compound	symmetry	system	functional	remark	result
GaInZnO4	R3m, #160	gold replacing zinc (Au_Zn)	DFT-HSE06	-	luminescence band width at 300 K for capture of a hole by the defect with charge 0 0.67 eV
sinoite (Si2ON2)	-	phosphorus replacing nitrogen (P_N)	DD-RSH-CAM	-	spectral width of the emission at T = 300 K (e⁻ capture, initial q = +1) 0.73 eV
GaAl7N8	Cm	Hf on Ga's site, an ordered alloy	DFT-HSE06	this method missed its lab check on levels	luminescence band width at 300 K for capture of a hole by the defect with charge 0 0.70 eV
monoclinic ZrO2	P21/c, #14	chromium replacing zirconium (Cr_Zr)	DFT-HSE06	this method missed its lab check on levels	spectral width of the emission at T = 300 K (e⁻ capture, initial q = 0) 0.77 eV
MgO	Fm-3m	Sr on Mg's site	DD-RSH-CAM	-	spectral width of the emission at T = 300 K (e⁻ capture, initial q = +1) 0.78 eV
hexagonal GaN	-	cerium replacing gallium (Ce_Ga)	DD-RSH-CAM	not checked against measurements	luminescence band width at 300 K for capture of a hole by the defect with charge 0 0.62 eV
α-Al2O3	R-3c	Gd on Al's site	DD-RSH-CAM	a charge may not be stable; the carriers may be the host's own	spectral width of the emission at T = 300 K (e⁻ capture, initial q = +1) 0.97 eV
B-Ta2O5	C2/c	Ir on Ta's site	DD-RSH-CAM	-	spectral width of the emission at T = 300 K (e⁻ capture, initial q = 0) 0.74 eV